At the ωB97X-D3(BJ) level, the gas-phase ligand exchange RuOF4 + AlCl3 → RuOClF3 + AlCl2F shows a Ru–F interatomic distance for the bond that reacts in the first reactant of 1.83 Å, a Mayer bond index for the Ru-F bond that reacts in the first reactant of 0.83, a Hirshfeld charge of Ru in the first reactant of 1.00 e, an Al–Cl interatomic distance for the bond undergoing reaction in the second reactant of 2.07 Å, a Mayer bond order (MBO) of the reactive Al–Cl bond in the second reactant of 1.27 and a Hirshfeld charge of the aluminum atom in the second reactant of 0.54 e. At the ωB97X-D3(BJ) level, the product complex of the gas-phase abstraction RuOF4 + SiH3 → RuOF3 + SiH3F (doublet) shows a scissile Ru–F bond distance of 2.25 Å, a ruthenium-fluorine bond order from Mayer analysis for the bond that the reaction breaks of 0.20, a Si-F internuclear distance for the bond formed in going from reactants to products of 1.66 Å and a Mayer bond order for the silicon–fluorine bond established in the course of the reaction of 0.83. At the ωB97X-D3(BJ) level, gaseous RuF2Cl2 (name: dichlorodifluororuthenium) (remark: a ground state's spin is unsure) shows a Ru–F distance (center to ligand) of 1.836 Å, a Ru–Cl distance (center to ligand) of 2.172 Å, an angle between two Ru–Cl bonds of 99 deg, a chlorine–ruthenium–fluorine angle of 98 deg and an angle between two Ru–F bonds of 156 deg. At the ωB97X-D3(BJ) level, the complex between the products Ru(NH₂NH)F₄ and HF of the gas-phase RuF₅ + N₂H₄ protolysis (quartet state) (remark: spin-contaminated) shows a scissile Ru–F bond distance of 3.72 Å, a ruthenium-fluorine bond order from Mayer analysis for the bond that the reaction breaks of 0.00, a scissile H–N bond distance of 2.91 Å, a hydrogen-nitrogen bond order from Mayer analysis for the bond that the reaction breaks of 0.00, a Ru-N internuclear distance for the bond formed in going from reactants to products of 2.20 Å and a Mayer bond order for the ruthenium–nitrogen bond established in the course of the reaction of 0.76.